According to r2SCAN+U, sodium cobalt chromium oxide (Na3CoCr3O8) in R-3m, rhombohedral has a theoretical band gap Eg of 0.85 eV. At the r2SCAN+rVV10 level, NaYGe2Br8 in P-1, triclinic shows a principal EFG component Vzz at the Ge site of -7.16 ×10²¹ V/m², an EFG asymmetry parameter η at the Ge site of 0.32, a magnitude of the Ge quadrupole coupling constant of 33.9 MHz and a highest nuclear quadrupole resonance frequency of germanium of 5.61 MHz. At the r2SCAN level, PoF4 in I41/amd, tetragonal shows an average atomic basin volume of polonium from Bader analysis of 13.5 Å^3 and an average atomic basin volume of fluorine from Bader analysis of 14.4 Å^3. According to r2SCAN, yttrium iridium oxide (Y2IrO6) in P21/c, monoclinic has a total magnetic moment per atom of 0.00 μB/atom.